Within SevenNet-0 (machine-learned potential), a (11-20)-oriented surface of InGaAlAs3 (space group P3m1, no. 156) (4.1 Å film) is found to have an E_surf of 0.38 J m⁻².
A (0 1 0)-oriented surface of orthorhombic NiGe (5.1 Å film) was studied in PW91 (remark: doubtful: it includes the strain energy of another functional's geometry), where its E_surf equals 1.38 J m⁻².
A (1 1 0)-oriented surface of MoSi2-type TaNi2 (11.2 Å film) was studied in MACE-MPA-0 (machine-learned potential), where its E_surf equals 1.99 J m⁻².
Within WC, a (0 0 1)-oriented surface of MoPt2-type VPt2 (space group Immm, no. 71) (8.4 Å film) (remark: doubtful: it includes the strain energy of another functional's geometry) is found to have an E_surf of 2.60 J m⁻².
Within PBE, a (1 0 0)-oriented surface of PdNi (space group Pmmn, no. 59) (9.4 Å film) is found to have an E_surf of 1.77 J m⁻².
Within WC, a (10-10)-oriented surface of wurtzite HgS (space group P63mc, no. 186) (3.6 Å film) is found to have an E_surf of 0.30 J m⁻².
A (11-20)-oriented surface of wurtzite InN (3.5 Å film) was studied in PBEsol, where its E_surf equals 1.24 J m⁻².
A (11-20)-oriented surface of ordered TaAs0.5P0.5 (space group P-6m2, no. 187) (6.6 Å film) was studied in AM05 (remark: doubtful: it includes the strain energy of another functional's geometry), where its E_surf equals 2.53 J m⁻².
A (1 1 0)-oriented surface of IrRhAl2 (space group P4/mmm, no. 123) (4.2 Å film) was studied in PET-OMat-S (machine-learned potential), where its E_surf equals 1.94 J m⁻².
Within MACE-MPA-0 (machine-learned potential), a (1 0 0)-oriented surface of YNi2B2C (space group I4/mmm, no. 139) (5.3 Å film) is found to have an E_surf of 1.99 J m⁻².
The (001) surface of TiO2-II (space group Pbcn) (9.9 Å film) was studied in LDA+U (remark: doubtful: it includes the strain energy of another functional's geometry), where its E_surf equals 1.48 J m⁻². In the lab, TiO2 (rutile, P42/mnm) shows a mean surface energy of 2.2 J/m² (surface enthalpy).
Within LDA, a (11-20)-oriented surface of ZrNbN2 (space group P-6m2, no. 187) (9.2 Å film) (remark: doubtful: it includes the strain energy of another functional's geometry) is found to have an E_surf of 2.84 J m⁻².